Simulation summary

monoclinic HfO2 in P21/c, Os on Hf's site, net spin 3 μB at charge +1 and 2 μB at charge 0 by DD-r²SCAN (remark: from an extrapolated curve; such barriers missed their lab check, and real ones can be far lower) -> classical capture barrier from the configuration-coordinate curves (electron capture at charge +1) 2.14 eV